Within LDA, Pt₁₂TaY₃ (space group No. 123) is found to have a mean density of states in a window of roughly ±0.4 eV centred on E_F of 0.471 states/eV per atom.
Within HSE06, In₂LaPd₉ (space group No. 123) is found to have a mean density of states in a window of roughly ±0.4 eV centred on E_F of 0.378 states/eV per atom.
Within r²SCAN+SOC, neutral Sc on the Pt site (Sc_Pt) (site 2 of 2) in GaPt₄Sc₅ (space group No. 123) (40-atom host supercell) is found to have a mean density of states in a window of roughly ±0.4 eV centred on E_F of 0.583 states/eV per atom.
Within PBEsol, a (0001) slab of PPt₆Y₂ (space group No. 166) (film thickness 11.3 Å) is found to have a mean density of states in a window of roughly ±0.2 eV centred on E_F of 0.230 states/eV per atom.
A (001) slab of CoSn₄ (space group No. 142) (film thickness 5.8 Å) was studied in PBEsol (remark: doubtful), where its mean density of states in a window of roughly ±0.2 eV centred on E_F equals 0.752 states/eV per atom.
Within r²SCAN+rVV10, a (112̄0) slab of Al₂As₂InN (space group No. 156) (film thickness 7.7 Å) is found to have an electron affinity of 4.34 eV.
A Mo dopant on a Mg site (Mo_Mg) in wurtzite magnesium telluride (substituted fraction x = 1/24) was studied in r²SCANh (remark: doubtful), where its computed maximum bandgap in the neighbourhood of the Fermi energy equals 1.203 eV. Measurements on undoped MgTe (β, wurtzite, P63mc) find a band gap of 3.49 eV (direct).
Within PBEsol, Hf substituting for Bi in SrAgBiSe3 (space group P21/m) (1 in 4) (remark: doubtful) is found to have a net spin magnetic moment per cell of 0.180 μB and a max. atomic spin moment m_s of 0.069 μB.
Within vdW-DF2, VSeSH (space group Pm) is found to have a formation energy per atom of -0.50 eV per atom.
Neutral Ge on the Sn site (Ge_Sn) in Ge₃Sn₂ (space group No. 80) (30-atom supercell, Sn-rich conditions) was studied in vdW-DF3-opt1 (remark: doubtful: it includes the strain energy of another functional's geometry), where its formation enthalpy equals 0.00 eV.
A (100) slab of AlLa₂Si (space group No. 11) (film thickness 17.5 Å) was studied in PBEsol, where its surface energy per unit area equals 1.14 J/m².
AuNb₃ (space group No. 223) was studied in PBEsol, where its mean density of states in a window of roughly ±0.4 eV centred on E_F equals 1.154 states/eV per atom.
Within GAM, a neutral Co vacancy (V_Co) in Co₂NiPt (space group No. 123) (32-atom cell, μ_i = μ_i(pure element)) (remark: doubtful: it includes the strain energy of another functional's geometry) is found to have a formation enthalpy of 1.90 eV.
Within TASK, Cd₂Cl₆Mg (space group No. 12) is found to have an electron band mass of 0.66 m₀.
Within HSE06, a Sn dopant on a S site (Sn_S) in tetragonal AsCu₃S₄ (substituted fraction x = 1/16) (remark: doubtful: it includes the strain energy of another functional's geometry) is found to have a substitution energy of 2.05 eV.
A (100) slab of Mo₂V₃W₃ (space group No. 71) (film thickness 4.6 Å) was studied in PET-OMAD-S (machine-learned potential), where its surface energy per unit area equals 3.56 J/m².
A (110) slab of δ-platinum dibismuthide (film thickness 8.6 Å) was studied in vdW-DF-cx, where its computed VBM–CBM gap equals 0.00 eV. When bulk PtBi2 (β, Pa-3) is measured, the band gap is 0 eV (a metal, no gap).
Within r²SCAN+SOC, the (110) surface of Zr4WZn3 (space group P4/mmm) (7.1 Å film) is found to have a mean density of states in a window of roughly ±0.2 eV centred on E_F of 1.079 states/eV per atom.
A (112̄0) slab of indium bismuthide (InBi) (space group No. 187) (film thickness 15.4 Å) was studied in LDA, where its mean density of states in a window of roughly ±0.2 eV centred on E_F equals 0.448 states/eV per atom.
Within HSE06, ZrHf2Ta2Co (space group I-4m2) (remark: doubtful: it includes the strain energy of another functional's geometry) is found to have a ZrHf₄Co–ZrTa₄Co mixing energy (P4/mmm endmembers as reference) of -131.0 meV per atom.
A (110) slab of AlCuNi (space group No. 107) (film thickness 6.2 Å) was studied in LDA (remark: doubtful: it includes the strain energy of another functional's geometry), where its surface energy per unit area equals 2.01 J/m².
A (100) slab of Au₂IrZn₅ (space group No. 139) (film thickness 8.0 Å) was studied in r²SCAN, where its mean density of states in a window of roughly ±0.2 eV centred on E_F equals 0.265 states/eV per atom.
A neutral Fe vacancy (V_Fe) in FeP₄Ru (space group No. 10) (24-atom cell, μ_i = μ_i(pure element)) was studied in MS-B86bl (remark: doubtful: it includes the strain energy of another functional's geometry), where its formation enthalpy equals 4.16 eV.
Hf₈Si (space group No. 139) was studied in r²SCAN, where its unit cell dimension a equals 9.379 Å, its c equals 4.276 Å, its ρ equals 12.85 g/cc, its ⟨d_NN⟩ equals 3.040 Å and its minimum nearest-neighbour distance equals 3.029 Å.